Simulation summary

DFT (LDA) gives chalcopyrite AgTlSe2 (I-42d) an elastic constant C44 of 20.16 GPa, a Poisson's ratio (Hill) of 0.385, a polycrystalline longitudinal sound velocity of 3.230 km s⁻¹, a transverse acoustic velocity vT in polycrystalline form of 1.396 km s⁻¹ and a Debye temperature from elastic wave velocities of 155.0 K.

DFT (PBEsol) gives FeIr₇ (Fm-3m, No. 225) (remark: not the ground state) an elastic constant C44 of 266.0 GPa, a maximum atom-resolved spin moment of 2.693 μB, a Poisson's ratio (Hill) of 0.235, a polycrystalline longitudinal sound velocity of 5.487 km s⁻¹, a transverse acoustic velocity vT in polycrystalline form of 3.230 km s⁻¹ and a Debye temperature from elastic wave velocities of 444.5 K.

PET-OMat-S (machine-learned potential) gives TiNbMoZn (P4mm) an elastic constant C44 of 38.65 GPa, a Poisson's ratio (Hill) of 0.340, a polycrystalline longitudinal sound velocity of 5.221 km s⁻¹, a transverse acoustic velocity vT in polycrystalline form of 2.569 km s⁻¹ and a Debye temperature from elastic wave velocities of 338.6 K.

PET-OMat-S (machine-learned potential) predicts that Hg3S2Se (P-4m2) has an elastic constant C44 of 24.67 GPa, a Poisson's ratio (Hill) of 0.341, a polycrystalline longitudinal sound velocity of 3.044 km s⁻¹, a transverse acoustic velocity vT in polycrystalline form of 1.496 km s⁻¹ and a Debye temperature from elastic wave velocities of 164.2 K.